At the DFT (r2SCAN) level, an O atom (bonded to 2 In and 2 Zn; 2.60 Å from the defect) at an O vacancy holding two H (charge +2; as one H on metal and a hydroxyl; the missing O was bonded to 1 In and 2 Ga; nearest metals Ga at 1.9 Å, Ga at 2.1 Å, In at 2.3 Å, Zn at 2.9 Å and Zn at 3.1 Å) in InGaZnO4 with an amorphous structure (remark: not checked against measurements; a learned potential made the glass; includes a lasting rearrangement of the glass; without the cell's charged background, about 0.2 eV higher per unit of positive charge; with the core hole its sign may differ) shows an O 1s binding energy shift without final-state effects, relative to the O average in the defect-free film of 0.02 eV and an initial-state chemical shift of the O 1s XPS binding energy from the same atom's defect-free value of -0.06 eV.